Q: What does r²SCAN give for Rb2ZrBrCl5 (space group I4mm)?
A: The energy of mixing from Rb2ZrBr6 and Rb2ZrCl6 in the Fm-3m structure is 2.426 meV/atom.